Calculated properties

We ran RPBE on S diffusion along the Σ5(310)[001] symmetric tilt GB in bcc Mo (remark: the same calculation in r2SCAN missed its lab check) and found that its segregation energy relative to the most stable site in bulk Mo (negative = favourable) is -2.01 eV.